Calculations on the etch step (*N)2(*NH)Si(OH) + HCl(g) → (*N)2(*NH)SiCl + H2O(g) (HCl replacing OH) on (0001) face of beta-Si3N4 carrying 6.0 NH2 and 6.0 NH groups per square nanometer (cell area 1.50 nm²) with HSE06-D3(BJ)//r²SCAN+rVV10 with a ωB97M-V cluster correction (remark: not checked against measurements; a proton is already shared or passed in the adsorbed state) yield an energy of adsorption before reaction (negative = favourable) of -0.89 eV.

Calculations on a freestanding 1.06 nm thick membrane with (100) surface orientation, made of cubic TiN (titanium nitride) (Fm-3m) (5-atomic-layer slab, ordered Cl adsorption on the top side at 5.6 × 10¹⁴ atoms/cm², conduction along [011] at 300 K, site-projected within atomic spheres) with r2SCAN yield a fraction of the ballistic conductance carried by the adsorbed Cl atoms of 0.4 %, a fraction of the ballistic conductance carried by layer 1 from the top (Ti/N) of 16.1 %, a fraction of the ballistic conductance carried by layer 2 from the top (Ti/N) of 19.3 %, a fraction of the ballistic conductance carried by layer 3 from the top (Ti/N) of 20.6 %, a fraction of the ballistic conductance carried by layer 4 from the top (Ti/N) of 23.2 % and a fraction of the ballistic conductance carried by layer 5 from the top (Ti/N) of 20.4 %.

With ωB97M-V//ωB97X-D3(BJ), we obtain for gaseous Cu(nacnac)(N2) (name: (N,N'-dimethyl-2,4-pentanediiminato)(dinitrogen)copper) a N 2p component of the MO emptied upon vertical ionization of 47 %, a C 2p component of the MO emptied upon vertical ionization of 44 %, a H 1s component of the MO emptied upon vertical ionization of 6 % and an rms radius of the orbital vacated by ionization without geometry relaxation of 2.0 Å.

Calculations on the oxygen self-interstitial (O_i) in cubic MgO (magnesium oxide) (Fm-3m) (charge 0, D3d symmetry, local vibrational mode: the only one, mainly a stretch of O-O) with r2SCAN (remark: its lab check passed, but had no case like this) yield a harmonic ¹⁶O → ¹⁸O isotope shift for the defect O atom of -30.7 cm⁻¹ and a harmonic ¹⁶O → ¹⁸O isotope shift for an O atom 1.42 Å from the defect O atom of -30.7 cm⁻¹.

With r²SCAN+rVV10, we obtain for a Si dangling bond (backed by three Si) near the interface of Al2O3 on Si(001) (0.5 Å into the Si from interface 2, the lower (001) face of Si against Al2O3, total charge 0, reaction: Si-H + HF → Si-F + H2) (remark: one path at one site in one model; not checked against measurements) an Ea,fwd of 1.29 eV, a reverse reaction barrier of 1.81 eV and a ΔE = E_final − E_initial of -0.52 eV.

With rev-vdW-DF2, we obtain for Al(CH3)2Cl* ⟶ Al(CH3)2* + Cl* on a 10.0 nm⁻² Cl-precovered, Al-terminated Al3Ti(110) surface (supercell area of 1.4 nm²) (remark: this method missed its lab check on clean surfaces' barriers; the surface itself rearranges; counts from the reactant's rearranged layer; may include a further rebuilding of the surface) a saddle-point energy with respect to the gaseous reactant of 2.45 eV.

Calculations on an O atom (bonded to 1 Ga and 2 Zn at 1.79 to 1.96 Å) (the lower in coupling of 2 such) in Ga-Zn-O in the amorphous phase (Ga:Zn at. ratio 1:2) (no defects, quench #6) with LAK on r²SCAN geometries (remark: such values missed their lab check; a learned potential made the glass) yield a ¹⁷O C_Q of 4.39 MHz.

Calculations on a single Mn adatom on monolayer MoS2 under 3% of biaxial tension with rev-vdW-DF2 (remark: the same calculation in r2SCAN+rVV10 missed its lab check on metal adatoms; functionals disagree on its spin) yield an Ead, free-atom reference (negative for exothermic adsorption) of -1.449 eV.